* YUPt6 in P4/mmm, no. 123: r²SCAN mean interband ε2 from 800 to 2500 nm 11
* YAu2Si in Cmcm, no. 63: r²SCAN mean interband ε2 from 800 to 2500 nm 20
* LaRh6P4 in P-6m2, no. 187: r²SCAN mean interband ε2 from 800 to 2500 nm 22
* Mg6AuSn2 in Immm, no. 71: r²SCAN mean interband ε2 from 800 to 2500 nm 21
* La2Ir3Ge5 in Ibam, no. 72: r²SCAN mean interband ε2 from 800 to 2500 nm 28
* Y8Au3Te4Se in R-3m: r2SCAN+rVV10 mean interband ε2 from 800 to 2500 nm 22
* LaY6Se8 in Fm-3m, no. 225: r2SCAN+rVV10 mean interband ε2 from 800 to 2500 nm 5.4
* FePt3 in P63/mmc, no. 194: r²SCAN mean interband ε2 from 800 to 2500 nm 38